Calculated properties

Formula  System  Method  Remark  Shortest bond length Hf-O [Å]  Longest bond length Hf-O [Å]  Bond length Hf-F (to the adsorbate) [Å]
amorphous HfO2 with 6.7 OH groups/nm²  surface Hf atom (bonded to 7 O, and to F of the adsorbate; 3.7 Å below the adsorbate-free surface's top heavy atom) beside intact adsorbed ClF3, coverage 0.84 per nm²  r2SCAN+rVV10  one small patch, and a learned potential made the glass; at best metastable, as a reacted form is lower  2.07  2.34  2.37